Simulation summary

Crystal, Symmetry, Case, Functional, Result
Cu5Si, P-62m, -, DFT-PBEsol, B0 170 GPa
RhYZn4, F-43m, "neutral zinc vacancy, 24-atom supercell", DFT-r2SCAN, mean radial displacement of the defect's first coordination shell (positive outward) -0.070 Å; maximum atomic displacement in the host lattice 0.107 Å
Al2BaBi2O7, R32, "cadmium substituting for aluminum, 25% Cd substitution", vdW-DF2, total spin moment per cell 1 μB; largest single-site spin moment (m_max) 0.342 μB
Hf3Se(110), Cmcm, 10.1 Å thick film, DFT-r2SCAN, theoretical E_gap 0.0 eV